When a substitutional Li impurity at the In site in bixbyite In$_2$O$_3$ (C2-symmetric In site, charge +1, 1 unpaired electron, no free-carrier scattering, 1e20 defects/cm³) is calculated with PBEsol (partly with r2SCAN force constants) + T-matrix and Boltzmann transport (remark: the same calculation in r2SCAN missed its lab check on dopants that give free carriers; the defect's scattering is probably a little low; leaves out scattering by the defect's spin or reorientation), the mode-averaged phonon-defect scattering rate at 0.5 THz with only the interatomic force constants (IFCs) perturbed is 0.32 ns⁻¹, the mode-averaged phonon-defect scattering rate at 1 THz with only the interatomic force constants (IFCs) perturbed is 6.7 ns⁻¹, the mode-averaged phonon-defect scattering rate at 1.5 THz with only the interatomic force constants (IFCs) perturbed is 110 ns⁻¹, the mode-averaged phonon-defect scattering rate at 2 THz with only the interatomic force constants (IFCs) perturbed is 110 ns⁻¹, the mode-averaged phonon-defect scattering rate at 3 THz with only the interatomic force constants (IFCs) perturbed is 110 ns⁻¹ and the mode-averaged phonon-defect scattering rate at 4 THz with only the interatomic force constants (IFCs) perturbed is 120 ns⁻¹. When a substitutional Mn impurity at the Zn site in wurtzite ZnO (charge +1, 4 unpaired electrons, no free-carrier scattering, 1e20 defects/cm³) is calculated with HSE06 (partly with r2SCAN force constants) + T-matrix and Boltzmann transport (remark: the same calculation in r2SCAN missed its lab check on dopants that give free carriers; the defect's scattering is probably a little low; leaves out scattering by the defect's spin or reorientation; from a small supercell, whose images affect the defect strongly; the longest shear waves are probably too slow), the mode-averaged phonon-defect scattering rate at 0.5 THz with only the interatomic force constants (IFCs) perturbed is 0.094 ns⁻¹ and the mode-averaged phonon-defect scattering rate at 1 THz with only the interatomic force constants (IFCs) perturbed is 1.1 ns⁻¹.